Simulation summary

Mg₅TaPt₆ in #65 / r2SCAN / width of the hyperbolic frequency range: 0.00 eV / avg. Im ε_inter for λ from 800 to 2500 nm: 31
ordered Nb₂W₀.₅Mo₂.₅ in #123 / r2SCAN / width of the hyperbolic frequency range: 0.00 eV / avg. Im ε_inter for λ from 800 to 2500 nm: 34
Pt3Al2 in I4/mmm / r2SCAN / width of the hyperbolic frequency range: 0.00 eV / avg. Im ε_inter for λ from 800 to 2500 nm: 17
Ca3Zn9Al2 in Immm / r2SCAN / width of the hyperbolic frequency range: 0.00 eV / avg. Im ε_inter for λ from 800 to 2500 nm: 49
Sr₂PtZn₄Ga₃ in #115 / r2SCAN / width of the hyperbolic frequency range: 0.00 eV / avg. Im ε_inter for λ from 800 to 2500 nm: 39
Au3Sn2 in P-3m1 / r2SCAN / width of the hyperbolic frequency range: 0.00 eV / avg. Im ε_inter for λ from 800 to 2500 nm: 48
SrAg₆Sn₆ in #71 / r2SCAN / width of the hyperbolic frequency range: 0.00 eV / avg. Im ε_inter for λ from 800 to 2500 nm: 54
Y3CuAu3 in Imm2 / r2SCAN / width of the hyperbolic frequency range: 0.00 eV / avg. Im ε_inter for λ from 800 to 2500 nm: 43